First-principles data

the gas-phase dissociative ionization e⁻ + SiOFBr → SiOBr + F⁺ + 2 e⁻ by CCSD(T)//ωB97X-D3(BJ) (remark: not checked against measurements) → 0 K thermochemical limit for the reaction 23.42 eV
the gas-phase dissociative electron attachment e⁻ + MnCp2 → MnCp⁻ + Cp by ωB97M-V//ωB97X-D3(BJ) (remark: not checked against measurements; a ground state's spin is unsure) → 0 K thermochemical limit for the reaction 2.28 eV
formation of the CO⁺/Rh(CO)<sub>2</sub>⁻ ion pair in electron collisions with free Rh(CO)<sub>3</sub> molecules by B2GP-PLYP-D3(BJ)//ωB97X-D3(BJ) (remark: not checked against measurements) → 0 K thermochemical limit for the reaction 12.95 eV
gas-phase dissociative electron attachment e⁻ + Ag(dmae) → Ag + dmae⁻, dmae: 2-dimethylaminoethoxo by r²SCAN-D4//ωB97X-D3(BJ) (remark: not checked against measurements) → 0 K thermochemical limit for the reaction 0.40 eV
gas-phase DEA pathway of CoF(NH<sub>2</sub>) with CoF⁻ as the ionic fragment and NH<sub>2</sub> as the neutral fragment by ωB97M-V//ωB97X-D3(BJ) (remark: not checked against measurements) → 0 K thermochemical limit for the reaction 2.03 eV
gas-phase ion-pair formation e⁻ + SnMe3(acac) → SnMe2(acac)⁺ + CH3⁻ + e⁻, acac: acetylacetonato by PBE0-D3(BJ)//ωB97X-D3(BJ) (remark: not checked against measurements) → 0 K thermochemical limit for the reaction 7.68 eV
gas-phase dissociative electron attachment e⁻ + tBuCOOH → (CH3)3CCO2 + H⁻, parent molecule: pivalic acid by PBE0-D3(BJ)//ωB97X-D3(BJ) (remark: not checked against measurements) → 0 K thermochemical limit for the reaction 3.81 eV
gas-phase dissociative ionization e⁻ + Ge(vinyl)2 → Ge(vinyl)⁺ + C2H3 + 2 e⁻ by CCSD(T)//ωB97X-D3(BJ) (remark: not checked against measurements) → 0 K thermochemical limit for the reaction 10.11 eV
dissociative attachment of a free electron to RuHF (gas phase, products RuH⁻ and F) by r²SCAN-D4//ωB97X-D3(BJ) (remark: not checked against measurements; a ground state's spin is unsure) → 0 K thermochemical limit for the reaction 3.83 eV
electron-induced dipolar dissociation of gaseous CF<sub>2</sub>=CH into H⁻ and CF<sub>2</sub>C⁺, parent molecule: 2,2-difluorovinyl radical by B2GP-PLYP-D3(BJ)//ωB97X-D3(BJ) (remark: not checked against measurements) → 0 K thermochemical limit for the reaction 14.63 eV
dissociative (e,2e) reaction of gas-phase SiF<sub>2</sub>Br<sub>2</sub> leading to neutral SiFBr<sub>2</sub> and the F⁺ ion by B2GP-PLYP-D3(BJ)//ωB97X-D3(BJ) (remark: not checked against measurements) → 0 K thermochemical limit for the reaction 23.91 eV
the gas-phase ion-pair formation e⁻ + AgCl(CNMe) → Ag(CNMe)⁺ + Cl⁻ + e⁻, CNMe: methyl isocyanide by ωB97M-V//ωB97X-D3(BJ) (remark: not checked against measurements) → 0 K thermochemical limit for the reaction 6.27 eV
gas-phase dissociative ionization e⁻ + WOCl4(NHMe2) → WCl4(NHMe2) + O⁺ + 2 e⁻ by r²SCAN-D4//ωB97X-D3(BJ) (remark: not checked against measurements) → 0 K thermochemical limit for the reaction 19.76 eV
gas-phase ion-pair formation e⁻ + SiMe3(iBu) → SiMe3⁻ + iBu⁺ (rearranged) + e⁻ by r²SCAN-D4//ωB97X-D3(BJ) (remark: not checked against measurements) → 0 K thermochemical limit for the reaction 9.22 eV
the gas-phase dissociative electron attachment e⁻ + SiH3(NHMe) → SiH3⁻ + NHMe by r²SCAN-D4//ωB97X-D3(BJ) (remark: not checked against measurements) → 0 K thermochemical limit for the reaction 2.46 eV
gas-phase DEA channel Al(GeH3)Cl2 + e⁻ → AlCl2⁻ + GeH3 by r²SCAN-D4//ωB97X-D3(BJ) (remark: not checked against measurements) → 0 K thermochemical limit for the reaction 0.69 eV